Calculated properties

compound	space group	system	measured	method	remark	result
wurtzite ZnS with Mg on 25% of the cation sites	-	stress-free, one quasi-random Zn36Mg12S48 cell, lowest unconstrained path found for polarization reversal in 48 formula units	-	r2SCAN+rVV10	not checked against measurements	barrier height for polarization switching 76.3 meV per formula unit
threefold-coordinated Ga atom with one dangling bond and three N neighbours, near the interface between Si3N4 and the polar faces of GaN	-	0.6 Å into the GaN from interface 1, the Ga face, (0001), of GaN against Si3N4, total charge 0, reaction: Ga• + HF → Ga-F + H	-	r2SCAN+rVV10	one path at one site in one model; an end point may not be fully relaxed; not checked against measurements	total-energy change from separated reactants to separated products 0.10 eV
V2AlC	P63/mmc	MAX-phase structure	a = 2.91, c = 13.1 Å (MAX phase, single crystal)	RPBE	-	lattice parameter a 2.922 Å; unit cell dimension c 13.225 Å
zinc blende ZnS with Mg on 4.17% of the cation sites	-	stress-free, one quasi-random Zn46Mg2S48 cell	-	HSE06 on r2SCAN+rVV10 geometries	this method missed its lab check	calculated band gap (counting any defect levels) 3.47 eV
gaseous Hf(NMe2)3(O2CH)	-	name: tris(dimethylamido)(formato)hafnium	-	PBE0-D3(BJ)//ωB97X-D3(BJ)	not checked against measurements; the ion is at best metastable	electron affinity E(optimized neutral) − E(optimized anion) -0.10 eV; VDE (anion) 1.58 eV
the reaction Rh(Me-amd)(CO)2* → Rh(CH3NC(CH3)NCH2)(CO)2* + H* on Rh(111) precovered with 5.1 C2H5 per nm²	-	1.57 nm² cell, Me-amd: N,N'-dimethylacetamidinate	-	rev-vdW-DF2	-	stretched C-H bond length in the TS geometry (bond breaking) 1.54 Å; imaginary frequency of the transition state (magnitude, rigid slab) 926 1/cm; total net Bader charge of the adsorbed species in the TS geometry -0.51 e; zero-point energy contribution to the forward activation barrier -0.18 eV
amorphous 1:2:1 indium-gallium-zinc oxide	-	O atom (of a hydroxyl; neighbours Ga at 1.89 Å (which has 5 O), Zn at 2.00 Å (4 O); H at 0.976 Å; 0.98 Å from the defect) at interstitial H (charge +1; as a hydroxyl; nearest metals Ga at 2.4 Å, Zn at 2.6 Å, Ga at 2.7 Å, Ga at 3.3 Å and In at 3.4 Å)	-	LAK on r2SCAN geometries	such values missed their lab check; a learned potential made the glass; the sign means little, as η is near 1	¹⁷O quadrupole coupling constant (C_Q) -6.20 MHz; η (EFG) 0.81
HfN	Fm-3m	single additional Fe atom, N-site kick-out, with the displaced N kept in the cell	-	DFT-r2SCAN	-	Bader charge on Fe -1.45 e; μ(Fe) 0 μ_B; V_rel 21.3 Å³; nearest Fe–N separation 1.79 Å; nearest Fe–Hf separation 2.28 Å
low-cristobalite SiO2(101) (single-silanol coverage: 4.9 nm⁻²)	-	band of the O-C stretch of CH3 bonded to O (the lower in wavenumber of 2 such; one mode per cell) at the reacting site after the step O-Hf(OMe)3* → O-HfH(OMe)2* + H2C=O (earlier: Hf(OMe)4 monomer binds at O-H and loses OMe as MeOH), slab model with a cell area of 1.6 nm²	-	rev-vdW-DF2	the product may have lower forms	average length of the bonds undergoing the stretching vibration 1.437 Å
gas-phase protolysis Ti(CH3)2Cp2 + N2H4 → Ti(NH2NH)(CH3)Cp2 + CH4	-	-	-	ωB97X-D3(BJ)	-	reacting Ti-C bond length in reactant 1 2.14 Å; Mayer bond index for the Ti-C bond that reacts in the first reactant 1.11; Hirshfeld atomic charge on titanium in reactant 1 0.34 e; R_H–N (reacting bond in reactant 2) 1.02 Å; Mayer's bond order for the reacting hydrogen-nitrogen bond in the second-listed reactant 0.99
ZnO	-	(Na_Zn–Vac_O) defect complex, total magnetization (μB): 0 for q = +1, 1 for q = 0	-	r2SCAN + one-dimensional multiphonon theory with HSE06 coupling	one charge is never the lowest (negative U); one charge would lose its carrier to a band; from an extrapolated curve; such values missed their lab check badly, and real capture can be far faster	hole capture cross section by direct multiphonon emission at room temperature for the defect in charge state 0 6.4e-17 cm²
CH2OH adsorbed on the Ru(10-15) surface precovered with 5.9 × 10^14 C2H5/cm²	-	periodic surface cell of 1.35 square nanometres	-	RPBE//rev-vdW-DF2	the same calculation in rev-vdW-DF2 missed its lab check on clean surfaces; the layer rearranges into a higher form than its reference, and a lower one may exist; the layer has a lower arrangement that the search missed; the search may have missed a lower arrangement of the layer	formation energy relative to CH4(g), H2O(g) and H2(g) 2.70 eV; E_ads − E_ads(clean surface), positive if weaker 1.55 eV
In-Ga-O in the amorphous phase (In:Ga at. ratio 1:5)	-	In atom (with a share of the trapped electrons; neighbours O at 2.15, 2.17, 2.19 and 2.44 Å; H at 1.89 Å; nearest metal Ga at 2.66 Å; 1.74 Å from the defect) at an O vacancy holding one H (charge -1; as H on metal; the missing O was bonded to 1 In and 2 Ga; nearest metals Ga at 1.6 Å, In at 1.7 Å, Ga at 2.2 Å, Ga at 3.3 Å and In at 3.4 Å)	-	HSE06 ΔSCF on r2SCAN geometries	not checked against measurements; a learned potential made the glass; metals trap two of the electrons, and in HSE06 such forms are almost never as stable as charge +1; includes a lasting rearrangement of the glass; without the cell's charged background, about 0.2 eV higher per unit of positive charge	In 3d core-level binding energy shift relative to the In average in the defect-free film -0.59 eV
o-ZrO2 (Pca2₁, polar) with 3.12% of O sites vacant and uncompensated	-	film normal (001), +2% biaxial strain, Zr32O62 supercell, collective polarization reversal through Pbcm (No. 57), oxygen crossing the cation planes	-	DFT-PBEsol	the same calculation in r2SCAN+rVV10 missed its lab check; real films switch at far lower fields	intrinsic coercive field from the maximum slope of the switching path, forward 11.7 MV/cm; homogeneous-switching coercive field from the path's steepest slope, backward 11.6 MV/cm
Os monomer on Ni(100)	-	-	-	RPBE	-	shortest distance to an Ni atom at the most stable adsorption site 2.37 Å; adsorption height at the most stable site, measured from the clean surface's topmost atom 1.58 Å; Bader charge at the most stable site -0.19 e; absolute value of the Hirshfeld-projected spin moment on the adatom, most stable site 2.05 μ_B
O interstitial in low-density amorphous InGaZnO4 (5.53 g/cm³)	-	at a site where it rests at charge 0 as a peroxide ion, with O bonded to Zn at 1.89 Å, In at 2.10 Å, and O bonded to Ga at 1.88 Å, Zn at 2.13 Å, Fermi level at the conduction band minimum, against ½O2	-	DFT-r2SCAN	a learned potential made the glass; not checked against measurements, and a related check on crystals missed; a single hole may be bound too weakly; one site in one model	E_f (q = -1) -0.35 eV
gaseous APTES	-	name: (3-aminopropyl)triethoxysilane	-	G0W0@ωB97X-D3(BJ)//ωB97X-D3(BJ)	not checked against measurements	ionization energy of occupied level 23, counted from the highest, degenerate levels grouped 20.6 eV; ionization energy of occupied level 24, counted from the highest, degenerate levels grouped 21.6 eV; ionization energy of occupied level 25, counted from the highest, degenerate levels grouped 24.1 eV; ionization energy of occupied level 26, counted from the highest, degenerate levels grouped 27.4 eV; ionization energy of occupied level 27, counted from the highest, degenerate levels grouped 30.8 eV; ionization energy of occupied level 28, counted from the highest, degenerate levels grouped 31.6 eV
monoclinic HfO2	-	(Mg_Hf–H_i) defect complex, total magnetic moment 1 μB for q = -2 and 0 μB for q = -3, metastable configuration at q = -2	-	DFT-HSE06	one charge is never the lowest (negative U); the pair isn't bound at some charges; one vibration describes it poorly; the host also self-traps holes; such values missed their lab check	PL band width W(0 K) for hole capture by the -3 state 0.49 eV
MgZn3Se4	P-43m	N on Se's site, an ordered alloy	-	DFT-r2SCAN	-	shortest N–Zn bond length, q = 0 1.91 Å; nitrogen displacement from the lattice site in the 0 charge state 0.12 Å
Hf(NMe2)4 adsorbed on GaAs(100)-(2×2), ending in As-S pairs	-	coverage 0.78 × 10¹⁴ cm⁻², molecular state	-	r2SCAN+rVV10	a bond of the surface opens	minimum N-As distance between adsorbate N and surface As 2.02 Å; largest Hf-N bond length change upon adsorption 0.243 Å; largest C-N bond length change upon adsorption 0.021 Å
Ga-Zn-O in the amorphous phase (Ga:Zn at. ratio 5:1)	-	Ga atom (bonded to 4 O; 3.90 Å from the defect) at an O vacancy (charge 0; the missing O was bonded to 2 Ga and 1 Zn; nearest metals Ga at 1.6 Å, Ga at 1.6 Å, Zn at 2.3 Å, Ga at 2.9 Å and Ga at 3.2 Å)	-	HSE06 on r2SCAN geometries	such values missed their lab check; a learned potential made the glass	NQCC C_Q for Ga-71 -11.5 MHz
Ga-Zn-O in the amorphous phase (Ga:Zn at. ratio 2:1)	-	O atom (bonded to 2 Ga; 3.75 Å from the defect) at an O vacancy (charge 0; the missing O was bonded to 2 Ga and 1 Zn; nearest metals Ga at 1.4 Å, Ga at 1.7 Å, Zn at 2.3 Å, Ga at 3.1 Å and Ga at 3.1 Å)	-	DFT-r2SCAN	not checked against measurements; a learned potential made the glass; with the core hole its sign may differ	initial-state ΔBE(O 1s) vs. the O mean in the defect-free film 0.16 eV; initial-state contribution to the O 1s binding energy shift, referenced to the same atom with no defect present 0.14 eV
one O atom on unsupported pristine monolayer WSe2 in the 1H phase	-	-	-	rev-vdW-DF2 on r2SCAN+rVV10 geometries	r2SCAN+rVV10 missed the one such barrier measured; the highest hop lies on one face, not in the crossing; partly strain, at r2SCAN+rVV10's lattice constant	energy at the translocation transition state referenced to the gas-phase atom -1.26 eV; energy of the penetration transition state referenced to ½ O2 1.80 eV
clean Ir(111) single-crystal surface	-	ordered monolayer of the phosphonic acid C12H27O3P (R-PO(OH)2 → RPO3* + H2, R = dodecyl), 2-molecule cell, 4.49 molecules/nm²	-	rev-vdW-DF2	this kind of calculation missed its lab check	height of the monolayer's topmost atom above that of the uncoated surface, excluding hydrogen atoms 14.8 Å